Calculated properties

[PBEsol] LaAgSeS [P3m1]: c13 = 42.12 GPa, c33 = 90.01 GPa, c44 = 6.00 GPa, ν_VRH = 0.385
[PBEsol] RuInNaH6 [P312, No. 149]: c13 = 11.82 GPa, c33 = 39.60 GPa, c44 = 6.63 GPa, ν_VRH = 0.327, longitudinal sound speed in the polycrystalline material = 3.974 km s⁻¹, transverse acoustic velocity vT in polycrystalline form = 2.017 km s⁻¹